Calculated properties

r2SCAN meta-GGA predicts that the N_O defect in a-In-Ga-O (In/Ga = 1/5) (defect of charge 0, nitrogen–gallium bonds 1.91, 1.93 and 1.94 Å long) (remark: a learned potential made the glass) has a Bader charge of that N of -1.15 e.
RPBE//r²SCAN+rVV10 predicts that the removal of one surface atom as IrF4(g) on iridium (111) surface, bare before adsorption, with 15.7 × 10¹⁴ F atoms/cm² adsorbed (A = 0.76 nm² per surface cell) (remark: not checked against measurements; an upper bound) has a removal energy (at the easiest site found, with any ligands taken from the surface) of 1.60 eV.
ωB97M-V//r²SCAN+rVV10 gives the reaction Cl* → Cl(g) (desorption of a radical) at a surface Si atom on otherwise H-covered 4H-SiC(11-20) (a neighbouring C bears H, 1.07 nm² cell) (remark: not checked against measurements) a desorption energy of 5.09 eV.
r²SCAN+rVV10 predicts that butylphosphonic acid adsorbed on bare C54-TiSi2(001) (1.57 nm² cell) (remark: the slab has a lower form) has a shortest distance from the molecule's O to the surface's Si of 1.76 Å, a shortest distance from the molecule's O to the surface's Ti of 2.07 Å, a shortest distance from the molecule's P to the surface's Si of 2.36 Å, an elongation of the molecule's most stretched P-O bond on adsorption of 19 % and a net Bader charge of the adsorbed molecule of -1.52 e.
LAK on r²SCAN geometries gives an In atom (neighbours O at 2.05, 2.11, 2.15, 2.18 and 2.40 Å; nearest metal In at 2.99 Å; 2.79 Å from the defect) at an O vacancy holding two H (charge +1; as two H on metals; the missing O was bonded to 2 In and 1 Ga; nearest metals Ga at 1.7 Å, In at 2.1 Å, Zn at 3.1 Å, In at 3.3 Å and Zn at 3.3 Å) in amorphous mixed oxide of indium, gallium and zinc in the atomic proportions 5:1:6 (remark: a learned potential made the glass; the structure isn't a minimum in HSE06; this form is never the stable one in HSE06) a net s spin on the atom (in its PAW sphere) of -0.002 electrons, a net p spin on the atom (in its PAW sphere) of -0.003 electrons and a net d spin on the atom (in its PAW sphere) of -0.001 electrons.
PBEsol on r²SCAN+rVV10 geometries gives a free-standing (010) film of 6 cation layers cut from polar orthorhombic (Pca21) HfO2 (polar axis c, with 1 H2O taken up on each face per 26 Å² cell) (remark: the same calculation in r2SCAN+rVV10 missed its lab check) a surface energy (mean of both faces, relative to the crystal and free H2O at 0 K) of 0.75 J/m2 and an energy change from the bare film (per H2O taken up, negative if favorable) of -1.918 eV.
ωB97M-V//ωB97X-D3(BJ) predicts that the gas-phase electron-impact dissociative ionization e + Rh(PF<sub>3</sub>)<sub>2</sub> → Rh(PF<sub>3</sub>)⁺ + PF<sub>3</sub> + 2e (remark: not checked against measurements) has a thermochemical threshold energy at 0 K of 9.05 eV.
B2GP-PLYP-D3(BJ)//ωB97X-D3(BJ) predicts that gaseous Ru(EtCp) (name: (ethylcyclopentadienyl)ruthenium) has an electronic energy of the quartet relative to the doublet of 0.52 eV.